Simulation summary

At the r²SCAN+rVV10 level, the etch step (*N)2SiF2 + CH3F(g) → (*N)SiF3 + *N(CH3) (CH3F breaking the Si-N back bond; once the site has reacted with 1 HF; the site also has a dative bond to *NH2) on β-Si3N4(0001) with 6.0 F and 6.0 NH per nm² (1.50 nm² cell) (remark: not checked against measurements; other bonds change too) shows a reaction energy at the most favourable site found (product relative to separated reactants) of -0.27 eV.
According to r²SCAN with semicore states, a Zn atom (bonded to 4 O at 1.94 to 2.08 Å) in amorphous Ga-Zn-O with Ga:Zn = 2:1 (undefected host, quenched structure no. 3) (remark: such values missed their lab check; a learned potential made the glass) has a QCC C_Q for Zn-67 of 13.6 MHz.